Calculations on Zn2Au3AgPd4 [Amm2, no. 38] with PBEsol yield a computed band gap Eg of 0.00 eV.